| formula | space group | functional | remark | bulk modulus [GPa] | experiment |
|---|---|---|---|---|---|
| trigonal rubidium sodium silver telluride (RbNaAg2Te2) | P-3m1 | PBEsol | - | 27 | - |
| trigonal SrSbAsO6 | P312 | SevenNet-0 (machine-learned potential) | - | 98 | - |
| Sc2MnAuC | P4/mmm | PBEsol | not the ground state | 63 | - |
| rhombohedral calcium zirconium oxide (CaZrO3) | R3c | rigid-ion Morse (force field) | - | 184 | CaZrO3 (Pnma): bulk modulus 154 GPa |
| cubic Sr-Al-Y compound SrAl2Y | Fm-3m | PET-OMat-S (machine-learned potential) | - | 44 | - |
| monoclinic cadmium tin bromide (CdSn2Br6) | C2/m | rVV10 | - | 22 | - |
| orthorhombic Pt-Zn-Cu-Al compound Pt4ZnCuAl2 | Cmmm | HSEsol | - | 221 | - |
| tetragonal HfZrCN | P4/mmm | LDA | - | 277 | - |
| RbBrF | I4/mmm | PET-MAD-S 1.6 (machine-learned potential) | - | 23 | - |
| PbWO3 | Pm-3m | PBEsol | - | 220 | - |
| monoclinic Pd-Pt-Al compound Pd2Pt2Al | C2/m | HSE06 | - | 210 | - |
| orthorhombic Nb-Ru-Rh-Pt compound NbRuRhPt | Pmmm | PBEsol | - | 294 | - |
| V4W | I4/m | PBEsol | - | 219 | - |
| tetragonal potassium magnesium silver telluride (KMgAgTe2) | I-4m2 | PET-OMAD-S+D3(BJ) (machine-learned potential) | - | 31 | - |
| tetragonal sodium lithium selenide (NaLiSe) | P4/nmm | LDA | - | 35 | - |
| rhombohedral calcium scandium tin oxide (CaSc2SnO6) | R3 | SevenNet-0 (machine-learned potential) | - | 144 | - |